DFT results

| Crystal | Case | Method | Remark | Result |
|---|---|---|---|---|
| amorphous Ga-Zn oxide (Ga:Zn = 1:5) | Zn atom (bonded to 4 O at 1.91 to 2.02 Å), defect-free, quenched sample 6 | HSE06 on r2SCAN geometries | such values missed their lab check; a learned potential made the glass | C_Q (e²qQ/h) of ⁶⁷Zn -13.8 MHz |
| amorphous In-Ga-Zn oxide (In:Ga:Zn = 3:1:1) | Zn atom (bonded to 4 O; 2.90 Å from the defect) at an O vacancy (charge +2; the missing O was bonded to 3 In and 1 Zn; nearest metals In at 2.2 Å, In at 2.4 Å, Zn at 2.7 Å, In at 2.7 Å and Zn at 2.9 Å) | r2SCAN | such values missed their lab check; a learned potential made the glass | C_Q (e²qQ/h) of ⁶⁷Zn 20.3 MHz; EFG asymmetry parameter η 0.77 |
| amorphous In-Zn oxide (In:Zn = 1:2) | Zn atom (bonded to 4 O; 3.77 Å from the defect) at an O vacancy with two H 4.1 and 4.2 Å away (charge 0; as two H on metals; the missing O was bonded to 4 In; the metals nearest to the vacant site are In at 2.3 Å, In at 2.6 Å, In at 2.6 Å, In at 2.8 Å and Zn at 3.0 Å) | HSE06 on r2SCAN geometries | such values missed their lab check; a learned potential made the glass | C_Q (e²qQ/h) of ⁶⁷Zn -13.1 MHz |
| amorphous InZnO_x (In/Zn = 2/1) | Zn atom (with a share of the trapped electrons; neighbours O at 1.97, 2.07 and 2.14 Å; nearest metal In at 2.60 Å; 1.72 Å from the defect) at an O vacancy (charge 0; the missing O was bonded to 1 In and 2 Zn; nearest metals Zn at 1.7 Å, In at 1.8 Å, Zn at 2.4 Å, In at 3.5 Å and In at 3.5 Å) | LAK on r2SCAN geometries | such values missed their lab check; a learned potential made the glass; includes a lasting rearrangement of the glass | C_Q (e²qQ/h) of ⁶⁷Zn 23.6 MHz; EFG asymmetry parameter η 0.70 |
| amorphous InZnO_x (In/Zn = 1/1) | Zn atom (bonded to 4 O; 3.44 Å from the defect) at interstitial H (charge -1; as a hydroxyl; nearest metals Zn at 2.5 Å, Zn at 2.6 Å, Zn at 2.7 Å, In at 2.9 Å and Zn at 3.2 Å) | LAK on r2SCAN geometries | such values missed their lab check; a learned potential made the glass; it may ionize in a larger cell; metals trap two of the electrons, and in HSE06 such forms are almost never as stable as charge +1 | C_Q (e²qQ/h) of ⁶⁷Zn 14.3 MHz |
| glassy InGaZnO4 | Zn atom (neighbours O at 1.83, 1.86 and 1.97 Å; nearest metal Zn at 2.76 Å; 3.94 Å from the defect) at interstitial H (charge +1; as a hydroxyl; nearest metals Zn at 2.6 Å, In at 2.6 Å, Ga at 2.6 Å, In at 2.7 Å and Zn at 2.8 Å) | r2SCAN | such values missed their lab check; a learned potential made the glass; includes a lasting rearrangement of the glass | C_Q (e²qQ/h) of ⁶⁷Zn 51.7 MHz; EFG asymmetry parameter η 0.66 |
| amorphous InGaZnO_x (In/Ga/Zn molar ratio 2/1/3) | Zn atom (bonded to 4 O; 3.45 Å from the defect) at an O vacancy (charge +2; the missing O was bonded to 2 In and 2 Zn; nearest metals In at 2.4 Å, In at 2.4 Å, Zn at 2.6 Å, Zn at 3.4 Å and Zn at 3.5 Å) | LAK on r2SCAN geometries | such values missed their lab check; a learned potential made the glass | C_Q (e²qQ/h) of ⁶⁷Zn 28.5 MHz |
| amorphous In-Ga-Zn oxide (In:Ga:Zn = 1:1:4) | Zn atom (bonded to 4 O; 3.63 Å from the defect) at interstitial H (charge -1; as a hydroxyl; nearest metals Zn at 2.5 Å, Zn at 2.5 Å, Zn at 2.5 Å, Zn at 2.8 Å and Ga at 3.2 Å) | r2SCAN | such values missed their lab check; a learned potential made the glass; it may ionize in a larger cell; metals trap two of the electrons, and in HSE06 such forms are almost never as stable as charge +1; the sign means little, as η is near 1 | C_Q (e²qQ/h) of ⁶⁷Zn 13.6 MHz; EFG asymmetry parameter η 0.92 |
| amorphous In-Zn oxide (In:Zn = 5:1) | Zn atom (bonded to 3 O; to 4 O without the defect; 1.59 Å from the defect) (the lower in coupling of 2 such) at an O vacancy (charge 0; the missing O was bonded to 1 In and 2 Zn; nearest metals Zn at 1.6 Å, Zn at 1.6 Å, In at 1.8 Å, In at 3.1 Å and In at 3.6 Å) | HSE06 on r2SCAN geometries | such values missed their lab check; a learned potential made the glass | C_Q (e²qQ/h) of ⁶⁷Zn -15.9 MHz |
| amorphous In-Ga-Zn oxide (In:Ga:Zn = 1:3:6) | Zn atom (bonded to 4 O; 3.97 Å from the defect) at interstitial H (charge +1; as a hydroxyl; nearest metals Zn at 2.3 Å, Ga at 2.5 Å, Ga at 2.6 Å, Zn at 2.7 Å and Ga at 3.1 Å) | HSE06 on r2SCAN geometries | such values missed their lab check; a learned potential made the glass | C_Q (e²qQ/h) of ⁶⁷Zn 22.8 MHz |
| amorphous GaZnO_x (Ga/Zn = 1/2) | Zn atom (bonded to 4 O; 3.91 Å from the defect) at an O vacancy (charge 0; the missing O was bonded to 1 Ga and 3 Zn; nearest metals Zn at 1.4 Å, Ga at 1.7 Å, Zn at 1.9 Å, Zn at 2.4 Å and Zn at 3.4 Å) | HSE06 on r2SCAN geometries | such values missed their lab check; a learned potential made the glass | C_Q (e²qQ/h) of ⁶⁷Zn 23.4 MHz |
| amorphous InGaZnO_x (In/Ga/Zn molar ratio 10/1/1) | Zn atom (bonded to 5 O; 2.63 Å from the defect) at an O vacancy holding one H (charge -1; as H on metal; the missing O was bonded to 4 In; nearest metals In at 2.0 Å, In at 2.4 Å, Zn at 2.6 Å, In at 2.8 Å and In at 2.8 Å) | r2SCAN | such values missed their lab check; a learned potential made the glass; it may ionize in a larger cell; metals trap two of the electrons, and in HSE06 such forms are almost never as stable as charge +1; includes a lasting rearrangement of the glass | C_Q (e²qQ/h) of ⁶⁷Zn 16.0 MHz; EFG asymmetry parameter η 0.58 |
| amorphous InZnO_x (In/Zn = 1/5) | Zn atom (bonded to 4 O at 1.98 to 2.04 Å), defect-free, quenched sample 3 | r2SCAN | such values missed their lab check; a learned potential made the glass | C_Q (e²qQ/h) of ⁶⁷Zn 21.8 MHz; EFG asymmetry parameter η 0.63 |
| amorphous In-Ga-Zn oxide (In:Ga:Zn = 1:3:2) | Zn atom (bonded to 5 O; to 4 O without the defect; 2.35 Å from the defect) at interstitial H (charge -1; as a hydroxyl; nearest metals Zn at 2.4 Å, Zn at 2.4 Å, Zn at 2.4 Å, Ga at 2.6 Å and In at 2.7 Å) | HSE06 on r2SCAN geometries | such values missed their lab check; a learned potential made the glass; metals trap two of the electrons, and in HSE06 such forms are almost never as stable as charge +1; includes a lasting rearrangement of the glass | C_Q (e²qQ/h) of ⁶⁷Zn -21.5 MHz |
| amorphous InGaZnO_x (In/Ga/Zn molar ratio 1/1/2) | Zn atom (bonded to 3 O and 1 H; to 4 O without the defect; 1.66 Å from the defect) at an O vacancy holding one H (charge -1; as H on metal; the missing O was bonded to 1 In, 1 Ga and 2 Zn; nearest metals In at 2.0 Å, Zn at 2.0 Å, Zn at 2.1 Å, Ga at 2.2 Å and Zn at 3.4 Å) | LAK on r2SCAN geometries | such values missed their lab check; a learned potential made the glass; metals trap two of the electrons, and in HSE06 such forms are almost never as stable as charge +1 | C_Q (e²qQ/h) of ⁶⁷Zn -20.1 MHz |
| amorphous InGaZnO_x (In/Ga/Zn molar ratio 1/4/1) | Zn atom (bonded to 4 O; 3.10 Å from the defect) at interstitial H (charge +1; as a hydroxyl; nearest metals Zn at 2.4 Å, Ga at 2.5 Å, Ga at 2.5 Å, In at 2.7 Å and In at 2.8 Å) | LAK on r2SCAN geometries | such values missed their lab check; a learned potential made the glass | C_Q (e²qQ/h) of ⁶⁷Zn 22.7 MHz |